## low-density a-InGaZnO$_{4}$ (ρ = 4.75 g/cm³), O atom (bonded to 1 In, 1 Ga and 1 Zn at 1.82 to 2.13 Å), pristine, quenched model 7
DFT-r2SCAN results
remark: such values missed their lab check; a learned potential made the glass
C_Q(¹⁷O): 5.14 MHz
EFG asymmetry parameter η: 0.35

## amorphous ternary oxide containing gallium and zinc in a mole ratio of 5 to 1, O atom (bonded to 2 Ga and 1 Zn; 2.77 Å from the defect) at an O vacancy (charge 0; the missing O was bonded to 3 Ga; nearest metals Ga at 1.5 Å, Ga at 1.9 Å, Ga at 2.5 Å, Ga at 3.1 Å and Ga at 3.5 Å)
HSE06 on r²SCAN geometries results
remark: such values missed their lab check; a learned potential made the glass
C_Q(¹⁷O): -5.01 MHz